Q: What does DFT (LDA) give for trigonal W2VSnSe8 (space group No. 156)?
A: The density of states N(E) averaged over approximately EF ± 0.4 eV is 0.543 states/eV per atom, the spin polarisation of the electronic states near the Fermi level is 11.41 % and the maximum site-projected spin moment is 0.800 Bohr magnetons.

Q: What does DFT-PBEsol give for Co5Pt2Pd (space group R3m) (spins alternating (11-20) planes)?
A: The density of states N(E) averaged over approximately EF ± 0.4 eV is 1.921 states/eV per atom and the maximum site-projected spin moment is 1.531 Bohr magnetons.

Q: What does TASK give for trigonal B2Sb4N3P3 (space group No. 156)?
A: The density of states N(E) averaged over approximately EF ± 0.4 eV is 0.256 states/eV per atom.

Task: estimate the LAK result for NbW3SSe7 (space group P3m1) (at 4.5 GPa).
Answer: density of states N(E) averaged over approximately EF ± 0.4 eV 0.205 states/eV per atom

Task: estimate the DFT (r2SCAN) result for orthorhombic TiPdGe (space group No. 62) (-0.5% (100) biaxial strain).
Answer: density of states N(E) averaged over approximately EF ± 0.4 eV 0.403 states/eV per atom, ΔE vs. the undeformed cell 0.740 meV atom⁻¹ and avg. in-plane stress (+ = tension) -1.468 GPa

Task: estimate the rVV10 result for monoclinic ordered PdSe0.5S1.5 (space group No. 4) (-1.6% (001) biaxial strain).
Answer: density of states N(E) averaged over approximately EF ± 0.4 eV 0.156 states/eV per atom, ΔE vs. the undeformed cell 3.649 meV atom⁻¹ and avg. in-plane stress (+ = tension) -1.940 GPa

Q: What does mTASK give for ScNi3Ga2 (space group P63/mmc)?
A: The density of states N(E) averaged over approximately EF ± 0.4 eV is 0.420 states/eV per atom.

Q: What does DFT (r2SCAN) give for Ga2Al3O8 (space group C2/m) (-1.5% uniaxial strain along [100], other dimensions held)?
A: The density of states N(E) averaged over approximately EF ± 0.4 eV is 0.368 states/eV per atom, the ΔE vs. the undeformed cell is 2.330 meV atom⁻¹ and the tension-positive uniaxial stress is -4.792 GPa.

Q: What does DFT (r2SCAN) give for tetragonal Fe2TeS6 (space group No. 136)?
A: The density of states N(E) averaged over approximately EF ± 0.4 eV is 0.430 states/eV per atom, the spin polarisation of the electronic states near the Fermi level is 13.03 % and the maximum site-projected spin moment is 2.767 Bohr magnetons.

Q: What does DFT (r2SCAN) give for orthorhombic ordered W0.75Mo0.25N (space group No. 42)?
A: The density of states N(E) averaged over approximately EF ± 0.4 eV is 0.505 states/eV per atom and the relative energy E_rel (reference: Imm2 ordering) is 0.993 meV atom⁻¹.

Q: What does DFT (LDA) give for trigonal PtSn2Nb2S10 (space group No. 164) (under 6 GPa)?
A: The density of states N(E) averaged over approximately EF ± 0.4 eV is 0.278 states/eV per atom.

Q: What does DFT-PBEsol give for monoclinic Y8CoAg2 (space group No. 12) (+1.5% [001] uniaxial strain, lateral dimensions fixed)?
A: The density of states N(E) averaged over approximately EF ± 0.4 eV is 0.991 states/eV per atom, the ΔE vs. the undeformed cell is 1.559 meV atom⁻¹ and the tension-positive uniaxial stress is 1.307 GPa.

Task: estimate the hybrid DFT (HSE06) result for triclinic FeMn3Ni3 (space group No. 1).
Answer: density of states N(E) averaged over approximately EF ± 0.4 eV 0.385 states/eV per atom, spin polarisation of the electronic states near the Fermi level -3.25 % and maximum site-projected spin moment 3.936 Bohr magnetons

Q: What does BEEF-vdW give for hexagonal CuIn6Sb2 (space group No. 189) (P-62m configuration, 42% heteroatomic pairs)?
A: The density of states N(E) averaged over approximately EF ± 0.4 eV is 0.455 states/eV per atom.

Q: What does rev-vdW-DF2 give for orthorhombic ordered NbW0.5Mo0.5Se4 (space group No. 25)?
A: The density of states N(E) averaged over approximately EF ± 0.4 eV is 0.433 states/eV per atom.

Q: What does SCAN give for LaY3Ag4O4 (space group I4mm) (+2% biaxial strain in the (100) plane)?
A: The density of states N(E) averaged over approximately EF ± 0.4 eV is 0.205 states/eV per atom.

Task: estimate the hybrid DFT (HSE06) result for rhombohedral Ba4Pd4Li3CuZn4 (space group No. 160).
Answer: density of states N(E) averaged over approximately EF ± 0.4 eV 0.442 states/eV per atom

Task: estimate the mBEEF result for hexagonal Sc3As2Se (space group No. 194) (-1.5% uniaxial strain parallel to [0001]).
Answer: density of states N(E) averaged over approximately EF ± 0.4 eV 0.308 states/eV per atom

Q: What does DFT (r2SCAN) give for SrMn2N3 (space group Cmcm)?
A: The density of states N(E) averaged over approximately EF ± 0.4 eV is 0.535 states/eV per atom.

Q: What does DFT (r2SCAN) give for AgAlTe2 (space group Amm2)?
A: The density of states N(E) averaged over approximately EF ± 0.4 eV is 0.148 states/eV per atom and the relative energy E_rel (reference: I-42d ordering) is 112.4 meV atom⁻¹.

Task: estimate the PBEsol+SOC result for tetragonal CrGeO4 (space group No. 113).
Answer: density of states N(E) averaged over approximately EF ± 0.4 eV 0.210 states/eV per atom, maximum site-projected spin moment 2.015 Bohr magnetons and largest absolute orbital contribution to an atom's magnetic moment 0.030 Bohr magnetons

Task: estimate the TM result for Co5Ti6 (space group Immm).
Answer: density of states N(E) averaged over approximately EF ± 0.4 eV 1.191 states/eV per atom

Task: estimate the hybrid DFT (HSE06) result for monoclinic W6Si3C2N (space group No. 3).
Answer: density of states N(E) averaged over approximately EF ± 0.4 eV 0.337 states/eV per atom

Q: What does r²SCAN+rVV10 give for V2Sn3S2Se8 (space group P3m1) (on the lattice of Ta2Sn3S2Se8)?
A: The density of states N(E) averaged over approximately EF ± 0.4 eV is 0.371 states/eV per atom, the spin polarisation of the electronic states near the Fermi level is 68.55 % and the maximum site-projected spin moment is 1.494 Bohr magnetons.

Task: estimate the MGGAC result for Hf2Zr2NbS10 (space group P3m1) (+1% biaxial strain in the (0001) plane, other dimensions held).
Answer: density of states N(E) averaged over approximately EF ± 0.4 eV 0.184 states/eV per atom

Q: What does DFT-PBEsol give for tetragonal Hf4CuNi3Ge8 (space group No. 121)?
A: The density of states N(E) averaged over approximately EF ± 0.4 eV is 0.569 states/eV per atom.

Task: estimate the DFT-PBEsol result for orthorhombic RuCu3Al8 (space group No. 21) (+2.4% (010) biaxial strain).
Answer: density of states N(E) averaged over approximately EF ± 0.4 eV 0.413 states/eV per atom and avg. in-plane stress (+ = tension) 3.264 GPa

Task: estimate the DFT-PBEsol result for trigonal In6N3PAs2 (space group No. 156) (P3m1 configuration, 0% heteroatomic pairs).
Answer: density of states N(E) averaged over approximately EF ± 0.4 eV 0.112 states/eV per atom and E − E(P3m1 order, 33% unlike pairs) -22.14 meV atom⁻¹

Q: What does AM05 give for orthorhombic RuCrSb2 (space group No. 26) (FM configuration)?
A: The density of states N(E) averaged over approximately EF ± 0.4 eV is 0.633 states/eV per atom, the spin polarisation of the electronic states near the Fermi level is 1.95 % and the maximum site-projected spin moment is 2.559 Bohr magnetons.

Task: estimate the DFT-PBEsol result for orthorhombic Ta6W5Nb (space group No. 71) (-0.5% (001) biaxial strain).
Answer: density of states N(E) averaged over approximately EF ± 0.4 eV 0.838 states/eV per atom, ΔE vs. the undeformed cell 0.868 meV atom⁻¹ and avg. in-plane stress (+ = tension) -1.652 GPa

Q: What does DFT-PBEsol give for trigonal KV2Br6 (space group No. 162) (magnetic ordering: ferromagnetic)?
A: The density of states N(E) averaged over approximately EF ± 0.4 eV is 0.687 states/eV per atom, the spin polarisation of the electronic states near the Fermi level is 100 % and the maximum site-projected spin moment is 2.179 Bohr magnetons.

Task: estimate the v2-sregTM result for monoclinic La3Au3Al4Ga2 (space group No. 8) (+5.4% shear, axes [001] and [010]).
Answer: density of states N(E) averaged over approximately EF ± 0.4 eV 0.514 states/eV per atom